Calculated properties

When orthorhombic Co1 Cu1 Ti2 [Imm2, orthorhombic] is calculated with DFT (PBEsol), the ΔE_f is -0.1 eV/atom.
When tetragonal Cu1 Ti1 Zr1 [I4mm, tetragonal] is calculated with r2SCAN meta-GGA, the ΔE_f is -0.1 eV/atom.
When monoclinic Ca1 Se7 Y4 [Cm, monoclinic] is calculated with DFT (PBEsol) (remark: doubtful), the static dielectric constant is 19.
We ran PET-MAD-S 1.6 (machine-learned potential) on MgCd3Zn2S6 [P3m1] and found that its incompressibility is 63 GPa.